DFT results

r2SCAN meta-GGA gives amorphous Si91Al9 oxide (remark: a learned potential made the glass) a low-frequency dielectric constant of 3.972. r2SCAN meta-GGA predicts that amorphous 50.7SiO2–17.2Al2O3–16.4B2O3–15.7Li2O (mol%) (remark: a learned potential made the glass) has a low-frequency dielectric constant of 5.852. r2SCAN meta-GGA gives amorphous 39.6Ta2O5–31.3SiO2–9.7Al2O3–19.4TiO2 (mol%) (remark: a learned potential made the glass) a low-frequency dielectric constant of 12.013. r2SCAN meta-GGA gives amorphous Si62Sr38 oxynitride with 37% N (remark: a learned potential made the glass) a low-frequency dielectric constant of 11.192. r2SCAN meta-GGA gives amorphous Al83Hf17 oxynitride with 28% N (remark: a learned potential made the glass) a low-frequency dielectric constant of 11.359. r2SCAN meta-GGA gives amorphous 19Ta2O5–36.9ZrO2–29.8HfO2–14.3SiO2 (mol%) (remark: a learned potential made the glass) a low-frequency dielectric constant of 16.169. r2SCAN meta-GGA predicts that amorphous 61.3Ta2O5–22.6TiO2–16.1GeO2 (mol%) (remark: a learned potential made the glass) has a low-frequency dielectric constant of 20.609. r2SCAN meta-GGA predicts that amorphous Ba30Si30Zr22La18 oxide (remark: a learned potential made the glass) has a low-frequency dielectric constant of 14.341. r²SCAN+rVV10 predicts that amorphous Ge20Te74Se6 (remark: a learned potential made the glass) has an εs of 37.7. r²SCAN+rVV10 gives amorphous Ge20Te30S25Se25 (remark: a learned potential made the glass) an εs of 13.3. r2SCAN meta-GGA gives amorphous 56B2O3–44Al2O3 (mol%) (remark: a learned potential made the glass) a low-frequency dielectric constant of 5.604. r2SCAN meta-GGA predicts that amorphous 42.6ZrO2–39.1HfO2–18.3Ta2O5 (mol%) (remark: a learned potential made the glass) has a low-frequency dielectric constant of 19.128. r2SCAN meta-GGA gives amorphous 66.7SiO2–19.3Y2O3–14La2O3 (mol%) (remark: a learned potential made the glass) a low-frequency dielectric constant of 12.026. r2SCAN meta-GGA predicts that amorphous Al72Sr15B13 oxide (remark: a learned potential made the glass) has a low-frequency dielectric constant of 7.861. r2SCAN meta-GGA gives amorphous 47.2SnO2–19.3Ga2O3–28.6ZnO–5In2O3 (mol%) (remark: a learned potential made the glass) a low-frequency dielectric constant of 13.764. r2SCAN meta-GGA predicts that amorphous 28.2In2O3–37.2SnO2–26.9ZnO–7.7WO3 (mol%) (remark: a learned potential made the glass) has a low-frequency dielectric constant of 16.648.